- BN in Fmm2: DFT-PBE (remark: doubtful: it includes the strain energy of another functional's geometry) energy relative to the P63/mmc structure -0.37 meV/atom
- tetragonal O3SrTi in I4/mcm: PBE+rVV10L+U (remark: doubtful: it includes the strain energy of another functional's geometry) energy relative to the P63/mmc structure -55.64 meV/atom
- CuSe in Fm-3m: DFT-PBE (remark: doubtful: it includes the strain energy of another functional's geometry) energy relative to the P63/mmc structure 70.01 meV/atom